Computed values

r2SCAN ΔSCF on r2SCAN+rVV10 geometries run on bare (0001) surface of α-Al2O3, C atom (in C4H12NSi; bonded to 3 H and N; one of 2 alike) of the adsorbed product of the step SiMe2(NMe2)2 → SiMe2(NMe2)* + NMe2*, areal coverage of 0.73 per square nanometer (remark: not checked against measurements; the product may have lower forms) finished: C 1s binding energy shift relative to C bonded to 3 H and one N in gas-phase SiMe2(NMe2)2 = -0.35 eV
r2SCAN ΔSCF on r2SCAN+rVV10 geometries run on α-cristobalite SiO2(101) surface with 2.4 OSi(CH3)3 and 2.4 OH groups per nm², C atom (in a molecule with no bond to the surface; bonded to 3 F and C) of intact adsorbed CF3COOH, areal coverage of 0.61 per square nanometer (remark: not checked against measurements; one of several forms of this termination; at best metastable, as a reacted form is lower) finished: C 1s CLS vs. the C site with 3 F and one C as bonded neighbors in gas-phase CF3COOH = -1.23 eV, C 1s chemical shift in the initial-state approximation, referenced to carbon bonded to 3 F and one C in the free CF3COOH molecule = -0.34 eV, C 1s BE shift due to final-state effects (ref. C bound to 3 F and C in CF3COOH vapour) = -0.89 eV
HSE06 ΔSCF on r2SCAN+rVV10 geometries run on clean monoclinic HfO2(-111) slab, C atom (bonded to 3 H and C; one of 6 alike) of intact adsorbed SiH2(NHtBu)2, areal coverage of 0.76 per square nanometer (remark: not checked against measurements; at best metastable, as a reacted form is lower) finished: core-level C 1s binding-energy shift (relative to C bonded to 3 H and C in gaseous SiH2(NHtBu)2) = -0.19 eV